First-principles data

1. Ca6MgAg2 [Immm]: r2SCAN Ag 4d orbital occupancy per atom 9.9, EF-referenced center of mass of the occupied Ag 4d partial DOS -5.13 eV
2. Ti8Bi2Sb [C2/m]: r2SCAN Ti 3d orbital occupancy per atom 3.0, EF-referenced center of mass of the occupied Ti 3d partial DOS -1.41 eV, Bi 6s orbital occupancy per atom 1.6, EF-referenced center of mass of the occupied Bi 6s partial DOS -12.13 eV, Bi 6p orbital occupancy per atom 3.8, EF-referenced center of mass of the occupied Bi 6p partial DOS -3.94 eV
3. NaTlOsF6 [P312]: r2SCAN F 2p orbital occupancy per atom 5.6, occupied F 2p band center relative to the valence band maximum -5.72 eV
4. Zr3TaFe4 [P4/mmm]: r2SCAN Zr 4d orbital occupancy per atom 3.2, EF-referenced center of mass of the occupied Zr 4d partial DOS -2.23 eV, Ta 5d orbital occupancy per atom 4.0, EF-referenced center of mass of the occupied Ta 5d partial DOS -2.69 eV, Fe 3d orbital occupancy per atom 6.9, EF-referenced center of mass of the occupied Fe 3d partial DOS -1.77 eV
5. Li2CdNpF8 [I-4]: r2SCAN+U Cd 4d orbital occupancy per atom 10, occupied Cd 4d band center relative to the valence band maximum -6.17 eV, Np 6d orbital occupancy per atom 1.2, occupied Np 6d band center relative to the valence band maximum -4.34 eV, Np 5f orbital occupancy per atom 3.5, occupied Np 5f band center relative to the valence band maximum -0.75 eV
6. K2Cu2OsO6 [R-3m]: r2SCAN+U K 3p orbital occupancy per atom 6.0, occupied K 3p band center relative to the valence band maximum -12.71 eV, Cu 3d orbital occupancy per atom 9.6, occupied Cu 3d band center relative to the valence band maximum -2.30 eV, Os 5d orbital occupancy per atom 4.8, occupied Os 5d band center relative to the valence band maximum -6.06 eV
7. BaZnPb [P63/mmc]: r2SCAN Pb 6p orbital occupancy per atom 4.2, EF-referenced center of mass of the occupied Pb 6p partial DOS -1.77 eV
8. Ta2NbMoB4 [Amm2]: r2SCAN Ta 5d orbital occupancy per atom 3.9, EF-referenced center of mass of the occupied Ta 5d partial DOS -3.63 eV, Nb 4d orbital occupancy per atom 4.2, EF-referenced center of mass of the occupied Nb 4d partial DOS -3.41 eV, Mo 4d orbital occupancy per atom 5.1, EF-referenced center of mass of the occupied Mo 4d partial DOS -3.54 eV